Simulation summary

With PBEsol, we obtain for Hf2Ti3VN6 (#8) a shortest Hf–neighbor distance in the first coordination shell of 2.097 Å and a first-shell Hf bond distance (max.) of 2.244 Å.

Calculations on HfPtSe4 (#10) with r2SCAN+D3(BJ) yield a shortest Hf–neighbor distance in the first coordination shell of 2.655 Å and a first-shell Hf bond distance (max.) of 2.666 Å.

With r2SCAN, we obtain for HfNb2N3 (#10) a shortest Hf–neighbor distance in the first coordination shell of 2.183 Å and a first-shell Hf bond distance (max.) of 2.243 Å.

Calculations on HfTi3O8 (#8) with PBE yield a shortest Hf–neighbor distance in the first coordination shell of 1.952 Å and a first-shell Hf bond distance (max.) of 2.341 Å.

With r2SCAN+D3(BJ), we obtain for Hf2TiS6 (#12) a shortest Hf–neighbor distance in the first coordination shell of 2.508 Å and a first-shell Hf bond distance (max.) of 2.545 Å.

Calculations on HfTiN2 (#5) with PBEsol yield a shortest Hf–neighbor distance in the first coordination shell of 2.176 Å and a first-shell Hf bond distance (max.) of 2.226 Å.

Calculations on HfTiO4 (#7) with r2SCAN yield a shortest Hf–neighbor distance in the first coordination shell of 2.044 Å and a first-shell Hf bond distance (max.) of 2.374 Å.

Calculations on HfTi7Si8 (Pm) with r2SCAN yield a shortest Hf–neighbor distance in the first coordination shell of 2.625 Å and a first-shell Hf bond distance (max.) of 2.821 Å.

Calculations on Hf2ZrTiN4 (P2/m) with PBEsol yield a shortest Hf–neighbor distance in the first coordination shell of 2.212 Å and a first-shell Hf bond distance (max.) of 2.251 Å.

With PBEsol, we obtain for Hf2Nb3C2N3 (#12) a shortest Hf–neighbor distance in the first coordination shell of 2.181 Å and a first-shell Hf bond distance (max.) of 2.268 Å.

With PBE, we obtain for HfTi2VO8 (#8) a shortest Hf–neighbor distance in the first coordination shell of 1.985 Å and a first-shell Hf bond distance (max.) of 2.311 Å.

With PBE, we obtain for Sr3HfTi2O9 (#123) (+2.25% shear, axes [100] and [001]) a shortest Hf–neighbor distance in the first coordination shell of 2.014 Å and a first-shell Hf bond distance (max.) of 2.109 Å.

Calculations on HfTa2NbC4 (#10) (+4.5% shear, axes [010] and [001]) with r2SCAN (remark: doubtful: a label or description may not fit the structure that was computed) yield a shortest Hf–neighbor distance in the first coordination shell of 2.251 Å and a first-shell Hf bond distance (max.) of 2.309 Å.

Calculations on HfMoCN (#6) with PBEsol yield a shortest Hf–neighbor distance in the first coordination shell of 2.094 Å and a first-shell Hf bond distance (max.) of 2.276 Å.

Calculations on HfIr2NiSi4 (Pm) with PBE yield a shortest Hf–neighbor distance in the first coordination shell of 2.629 Å and a first-shell Hf bond distance (max.) of 3.209 Å.

With PBEsol, we obtain for BaHf2O5 (#12) a shortest Hf–neighbor distance in the first coordination shell of 1.923 Å.

With r2SCAN, we obtain for HfTaNb2N4 (P2/m) a shortest Hf–neighbor distance in the first coordination shell of 2.195 Å and a first-shell Hf bond distance (max.) of 2.198 Å.

With PBEsol, we obtain for HfSn3O8 (P2/m) a shortest Hf–neighbor distance in the first coordination shell of 2.070 Å and a first-shell Hf bond distance (max.) of 2.079 Å.

Calculations on Hf3ZrSe8 (#12) with r2SCAN+D3(BJ) yield a shortest Hf–neighbor distance in the first coordination shell of 2.662 Å and a first-shell Hf bond distance (max.) of 2.665 Å.

Calculations on HfZrO4 (C2/m) with PBE yield a shortest Hf–neighbor distance in the first coordination shell of 2.204 Å and a first-shell Hf bond distance (max.) of 2.209 Å.